DFT results

We ran hybrid DFT (HSE06) on an added O atom (bonded to 2 Si at 1.59 to 1.68 Å with an angle of 138°; 0.8 Å into the Si from the interface) at a Si dangling bond (backed by three Si, a model of the Pb1 centre) with added O (charge +1; 0.8 Å into the Si from the interface) in a stack of Si(001) with an overlayer of SiO<sub>2</sub> (remark: one small model of the interface; the defect has rebonded away from its first site) and found that its O IAO charge (ground state) is -0.85 e.
When an O atom (bonded to 3 Al at 1.75 to 1.99 Å; 2.7 Å from the defect's centre; 1.3 Å into the amorphous Al2O3 from the interface) at an O vacancy with added H (charge +1; 0.9 Å into the amorphous Al2O3 from the interface) in a stack of β-Ga<sub>2</sub>O<sub>3</sub>(-201) capped with amorphous Al<sub>2</sub>O<sub>3</sub> is calculated with hybrid DFT (HSE06) (remark: one small model of the interface; the glass has partly ordered), the O IAO charge (ground state) is -0.89 e.
When an O atom (bonded to 3 Al at 1.77 to 1.82 Å; 2.2 Å from the defect's centre; 2.8 Å into the amorphous Al2O3 from the interface) at an O vacancy (charge 0; 2.6 Å into the amorphous Al2O3 from the interface) in a stack of amorphous Al<sub>2</sub>O<sub>3</sub>/amorphous SiO<sub>2</sub> heterostructure is calculated with hybrid DFT (HSE06) (remark: one small model of the interface), the O IAO charge (ground state) is -0.89 e.
When an O atom (bonded to 2 Ge at 1.75 Å with an angle of 123°; 3.7 Å from the defect's centre; 1.8 Å into the amorphous GeO2 from the interface) at a Ge dangling bond (backed by three Ge) (charge 0; spin moment 1 μB; at the interface) in a stack of Ge(001)–GeO<sub>2</sub> interface model 2 is calculated with hybrid DFT (HSE06) (remark: one small model of the interface), the O IAO charge (ground state) is -0.82 e.
We ran hybrid DFT (HSE06) on an O atom (bonded to 2 Si at 1.63 to 1.66 Å with an angle of 118°; 5.2 Å from the defect's centre; 1.2 Å into the amorphous SiO2 from the interface) at an O vacancy (charge 0; 2.5 Å into the monoclinic HfO2 from the interface) in a stack of m-HfO<sub>2</sub>(001) on a-SiO<sub>2</sub> (remark: one small model of the interface) and found that its O IAO charge (ground state) is -0.93 e.
We ran hybrid DFT (HSE06) on an O atom (bonded to 1 C at 1.43 Å and 1 Si at 1.62 Å with an angle of 137°; 2.6 Å from the defect's centre; 0.6 Å into the amorphous SiO2 from the interface at the C face (000-1) of 4H-SiC) at interstitial H (charge +1; 0.1 Å into the amorphous SiO2 from the interface at the C face (000-1) of 4H-SiC) in a stack of nitrided SiO2 on the polar faces of 4H-SiC (remark: one small model of the interface) and found that its O IAO charge (ground state) is -0.67 e.
We ran hybrid DFT (HSE06) on an O atom (bonded to 1 H at 1.00 Å, 1 Si at 1.70 Å and 1 Hf at 2.26 Å; bonded to the added H; at the SiO2/HfO2 interface nearest the channel's lower face) at interstitial H (charge +1; 0.2 Å into the amorphous SiO2 from the SiO2/HfO2 interface nearest the channel's lower face) in a stack of HfO<sub>2</sub>/SiO<sub>2</sub>/(110) Si heterostructure (remark: one small model of the interface) and found that its O IAO charge (ground state) is -0.81 e.
When an O atom (bonded to 1 O at 1.43 Å and 1 Si at 1.65 Å with an angle of 107°; bonded to the added O; 1.2 Å into the amorphous SiO2 from the interface) at interstitial O (charge 0; 1.6 Å into the amorphous SiO2 from the interface) in a stack of amorphous SiO<sub>2</sub>/amorphous InGaZnO<sub>4</sub> heterostructure is calculated with hybrid DFT (HSE06) (remark: one small model of the interface), the O IAO charge (ground state) is -0.51 e.